First-principles data

Crystal, Theory, Remark, ΔE vs. bulk monoclinic (P21/c) [meV per cation]
bulk cubic P-43m HfO2, PBEsol on r2SCAN+rVV10 geometries, not checked against measurements, 155.8